LuIrSn (P-62m) by DFT-r2SCAN -> shear modulus 50.7 GPa, tensile modulus 135 GPa, ν 0.33, mass per unit volume 13.3 g/cm^3, K 133 GPa, universal elastic anisotropy index 1.0
Au5InPd2 (#55) by DFT-r2SCAN -> number of 4d electrons per palladium atom in filled states 9.4, occupied Pd 4d band center relative to the Fermi level -2.65 eV, number of 5d electrons per gold atom in filled states 9.7, occupied Au 5d band center relative to the Fermi level -4.42 eV, number of 5s electrons per indium atom in filled states 1.2, occupied In 5s band center relative to the Fermi level -6.43 eV
Ba2MnZrO6 (Fm-3m) by DFT-HSE06 -> calculated lowest direct bandgap 3.48 eV
GaNi2SSe2 (#9) by DFT-r2SCAN -> V_zz(Ga) -2.47 ×10²¹ V/m², Ga-site field-gradient asymmetry parameter 0.88, Ga quadrupolar coupling constant C_Q (absolute value) 10.2 MHz, highest zero-field quadrupole resonance frequency of the Ga nuclei 5.74 MHz, V_zz(S) 5.10 ×10²¹ V/m², S-site field-gradient asymmetry parameter 0.82
CoO8PbSe2 (#12) by r2SCAN+U shifted to the HSE06 gap -> direct absorption onset at α = 1 μm⁻¹ 4.61 eV, calculated absorption onset relative to the band gap 0.29 eV, direct absorption onset at α = 10 μm⁻¹ 5.27 eV, direct-transition absorption coefficient α(589 nm) 0.00 per μm, ideal solar cell efficiency η (thickness L = 0.5 μm, direct absorption) 0.0 %
AgInSrY (#216) by DFT-r2SCAN -> Sr–Ag nearest-neighbor distance 3.32 angstrom, Sr–In nearest-neighbor distance 3.32 angstrom, Y–Ag nearest-neighbor distance 3.32 angstrom
F6LaLiSr (#143) by DFT-HSE06 -> calculated energy band gap 9.7 eV
Ba2S4Si (#14) by r2SCAN+rVV10 shifted to the HSE06 gap -> long-wavelength index of refraction 2.17, high-frequency dielectric constant 4.71, refractive index n (λ = 589 nm) 2.25, long-wavelength refractive-index anisotropy 0.023, Δn at 589 nm 0.024, Abbe number 22
InIrSn (#216) by DFT-r2SCAN (remark: metallic, and in good metals electrons carry most of the heat) -> B/G ratio 3.36, longitudinal wave speed c_L 4.00 km/s, speed of sound (transverse waves) 1.84 km/s, v_m 2.08 km/s, T_D 223 K, amorphous limit of the lattice thermal conductivity 0.56 W/(m K)
EuF8Na2Sr (#119) by DFT-r2SCAN -> energy above hull (E_hull) 16 meV per atom, cohesive energy E_c 4.48 eV per atom, mass per unit volume 4.30 g/cm^3
BiHf2Zr (#11) by DFT-r2SCAN -> number of 6p electrons per bismuth atom in filled states 3.7, occupied Bi 6p band center relative to the Fermi level -3.69 eV
CoHfNiPt (#47) by DFT-r2SCAN -> maximum ρλ over the transport axes 33.6 ×10⁻¹⁶ Ω m², current spin polarization -20 %
Ba2Pd4Sn3 (#64) by DFT-r2SCAN -> Pd–Sn nearest-neighbor distance 2.75 angstrom, Ba–Pd nearest-neighbor distance 3.03 angstrom
MgRb2SnTe4 (#121) by r2SCAN+rVV10 shifted to the HSE06 gap -> calculated absorption onset relative to the band gap 0.71 eV, direct absorption onset at α = 10 μm⁻¹ 2.67 eV, direct-transition absorption coefficient α(589 nm) 0.012 per μm, ideal solar cell efficiency η (thickness L = 0.5 μm, direct absorption) 9.9 %
BrLaO4S (#12) by DFT-r2SCAN -> effective hole mass along the crystallographic c axis 0.39 mₑ
La4As2S9 (Pbcn) by r2SCAN+rVV10 -> effective hole mass along the crystallographic c axis 2.0 mₑ, hole effective mass along a 2.1 mₑ, effective mass of holes in the b direction 2.9 mₑ